Computed values

bare W(110) versus amorphous HfO2 with 6.7 OH per nm², initial uptake of tetrakis(dimethylamido)hafnium after the inhibitor benzaldehyde (100 Pa; a layer with a one-molecule gap in each cell wherever it stays), precursor at 10 Pa / transition-state theory on r2SCAN+rVV10 (no better than guessing on published processes) (remark: this method missed its lab check on sticking probabilities; first steps on ideal surfaces, not a film's selectivity; one patch of a glass that a learned potential made; this approach missed its lab check on selectivity; uptake on W(110) may be too high) / log10[uptake rate on W(110) / uptake rate on HfO$_2$] at 150 °C: 0.0 / log10[uptake rate on W(110) / uptake rate on HfO$_2$] at 250 °C: 0.0 / log10[uptake rate on W(110) / uptake rate on HfO$_2$] at 350 °C: 0.0